| formula | symmetry | system | functional | remark | A_iso(¹⁷⁷Hf) [MHz] | ¹⁷⁷Hf dipolar HFC A_dip (A∥ = A_iso + 2A_dip) [MHz] |
|---|---|---|---|---|---|---|
| monoclinic HfO2 | P21/c | Cu on Hf's site, charge +1, spin 1, about C1 symmetry, nucleus: Hf with 7 O at 2.06 to 2.17 Å, 4.44 Å from the atom with the most spin | PBEsol on HSE06 geometries | hardly checked against measurements for such a metal; a lower, rearranged state exists; the ground state is unsure; the isotropic part lacks core polarization | -9.96 | 0.18 |